Calculated properties

r2SCAN meta-GGA run on AlGaYZn₂ (Pma2, #28) finished: density of states within about 0.4 eV of the Fermi level = 0.233 states/eV per atom
r2SCAN meta-GGA run on Ga₄HgInTe₈ (P4̄2m, #111) finished: density of states within about 0.4 eV of the Fermi level = 0.345 states/eV per atom
DFT (PBEsol) run on Y2Cu3RhB4C2 (C222) finished: density of states within about 0.4 eV of the Fermi level = 0.376 states/eV per atom
r2SCAN+SOC run on Ga₂ScSe₆Y₃ (Cm, #8) finished: density of states within about 0.4 eV of the Fermi level = 0.466 states/eV per atom
r2SCAN meta-GGA run on In₆NP₂Sn₆ (C2/m, #12) finished: density of states within about 0.4 eV of the Fermi level = 0.382 states/eV per atom
optPBE-vdW run on PS₅W (C2/c, #15) finished: density of states within about 0.4 eV of the Fermi level = 0.358 states/eV per atom
DFT (PBEsol) run on CoSi₇V₆ (P4/mmm, #123) finished: density of states within about 0.4 eV of the Fermi level = 0.824 states/eV per atom
SOGGA run on ordered ZrS₀.₅Se₁.₂₅Te₀.₂₅ (P3m1, #156), -0.5% biaxial strain in the (0001) plane finished: density of states within about 0.4 eV of the Fermi level = 0.208 states/eV per atom
vdW-DF3-opt1 run on Ba₂P₃Pd₃ (Immm, #71) finished: density of states within about 0.4 eV of the Fermi level = 0.379 states/eV per atom
HSE06 hybrid DFT run on C₆Si₃Ti₂V (P3m1, #156), +1% uniaxial strain along [11-20] finished: density of states within about 0.4 eV of the Fermi level = 0.179 states/eV per atom
HSE06 hybrid DFT run on AsPd₅ (C2/m, #12) finished: density of states within about 0.4 eV of the Fermi level = 0.378 states/eV per atom
r2SCAN meta-GGA run on Ni₇Pt₅ (P2, #3) finished: density of states within about 0.4 eV of the Fermi level = 0.926 states/eV per atom, spin polarisation near the Fermi level = -59.39 %, largest spin moment on one atom = 0.929 μB
r2SCAN meta-GGA run on CaO₁₂Zn₇ (Im3̄, #204), +2% biaxial strain in the (001) plane finished: density of states within about 0.4 eV of the Fermi level = 0.750 states/eV per atom, energy relative to the unstrained cell = 4.784 meV/atom, mean in-plane stress, positive in tension = 3.680 GPa
DFT (PBEsol) run on Ag₃Pt₁₂Sn (P4/mmm, #123) finished: density of states within about 0.4 eV of the Fermi level = 0.814 states/eV per atom
OFR2 run on AuIn₂ (Pnma, #62), -3% biaxial strain in the (001) plane finished: density of states within about 0.4 eV of the Fermi level = 0.363 states/eV per atom
r2SCAN meta-GGA run on FeCu3C6N6 (P-31m), -1.5% biaxial strain in the (11-20) plane (remark: doubtful: the cells may be in different spin or electronic states, so their differences needn't come from the stated change) finished: density of states within about 0.4 eV of the Fermi level = 0.334 states/eV per atom, spin polarisation near the Fermi level = -60.47 %, largest spin moment on one atom = 0.637 μB, energy relative to the unstrained cell = -1.324 meV/atom
HISS run on CoNi₈Pt₂ (C2/m, #12), -1% biaxial strain in the (010) plane finished: density of states within about 0.4 eV of the Fermi level = 0.265 states/eV per atom, spin polarisation near the Fermi level = -22.29 %, largest spin moment on one atom = 1.973 μB
DFT (PBEsol) run on In₆NSb₅ (Pmm2, #25) finished: density of states within about 0.4 eV of the Fermi level = 0.170 states/eV per atom
HSE06+D3(BJ) run on Ti2Re2S7Te (Pm), on the lattice of W2Re2S7Te finished: density of states within about 0.4 eV of the Fermi level = 0.216 states/eV per atom
r2SCAN meta-GGA run on La4GeP2Se (Imma) finished: density of states within about 0.4 eV of the Fermi level = 0.279 states/eV per atom, energy relative to the P2/m order = 0.231 meV/atom
BEEF-vdW run on GaMgNiO₄ (Imma, #74) finished: density of states within about 0.4 eV of the Fermi level = 0.192 states/eV per atom, spin polarisation near the Fermi level = 80.37 %, largest spin moment on one atom = 0.769 μB
DFT (PBEsol) run on ordered TiTa₀.₅Nb₀.₅O₄ (Pnc2, #30), at 12 GPa finished: density of states within about 0.4 eV of the Fermi level = 0.572 states/eV per atom, spin polarisation near the Fermi level = 22.38 %, largest spin moment on one atom = 0.323 μB
SOGGA run on MoSeTe₃V (P3m1, #156) finished: density of states within about 0.4 eV of the Fermi level = 0.437 states/eV per atom, spin polarisation near the Fermi level = -15.47 %, largest spin moment on one atom = 0.904 μB
HSE06 hybrid DFT run on Al₃PtTaTi (P6₃mc, #186) finished: density of states within about 0.4 eV of the Fermi level = 0.505 states/eV per atom